DFT results

formula	theory	remark	Ea relative to separately adsorbed reactants [eV]
the reaction C6H6* + O* → cyclo[CCHCHCHCHCH]* + OH* on Ru(10-15)	optB88-vdW//rev-vdW-DF2	the same calculation in rev-vdW-DF2 missed its lab check	1.53
reaction Mo((CH3)3CN)2(N(CH3)2)2* + O* → Mo(CH3C(CH2)(CH3)N)((CH3)3CN)(N(CH3)2)2* + OH* on Mo(321)	optB88-vdW//rev-vdW-DF2	the same calculation in rev-vdW-DF2 missed its lab check	1.93
reaction CH3C(O)2CHC(CH3)O* + O* → CH3C(O)2CHC(CH2)O* + OH* on the Rh(211) surface	RPBE//rev-vdW-DF2	-	1.02